A surface Ga atom (bonded to 3 N, and to F of the adsorbate; 0.1 Å above the adsorbate-free surface's top heavy atom; one of 2 alike) beside reacted SF6 (split into F3S (on N), F (on N) and 2 × F (on Ga)) on clean GaN(101̄0) slab (coverage 1.01 per nm²) was studied in r2SCAN+rVV10 (remark: other products may be lower), where its shortest Ga–N bond length equals 1.93 Å, its maximum bond distance r_max(Ga–N) equals 2.00 Å and its interatomic distance of the Ga-F bond (substrate to adsorbate) equals 1.75 Å.